First-principles data

r²SCAN predicts that Sn_Si (4-fold site) in CoPdGe₂Si₂ in R3m (1 of 8 replaced) has an average DOS within approximately ±0.4 eV of the Fermi level of 0.290 states/eV per atom.